Simulation summary

| crystal | space group | system | theory | remark | E_form [eV atom⁻¹] | experiment |
|---|---|---|---|---|---|---|
| PdCu7 | Pmmm | - | DFT-PBEsol | doubtful: it includes the strain energy of another functional's geometry | -0.03 | - |
| Fe2PtPd intermetallic | Cmmm | - | SevenNet-l3i5 (machine-learned potential) | - | -0.19 | - |
| ZnSn2O5 (zinc tin oxide) | Cmcm | - | DFT-PBEsol | - | -1.63 | - |
| In3GaTeSe3 | Cm | 2D form, thickness 1 layer | optB88-vdW | doubtful: it includes the strain energy of another functional's geometry | -0.39 | - |
| K4PbI6 (potassium lead iodide) | Pbam | - | DFT-PBE | doubtful: it includes the strain energy of another functional's geometry | -1.35 | - |
| GaAl2BP4 | Pm | - | DFT-PBE | - | -0.37 | - |
| AlSb (aluminum antimonide) | R-3m | - | MACE-MPA-0 (machine-learned potential) | doubtful: it includes the strain energy of another functional's geometry | 0.20 | AlSb (cubic, F-43m): formation enthalpy = -50.2 kJ/mol (298 K) |
| InSe (indium selenide) | R3m | 2D form, thickness 1 layer | PBE+D3 | doubtful: it includes the strain energy of another functional's geometry | -0.49 | - |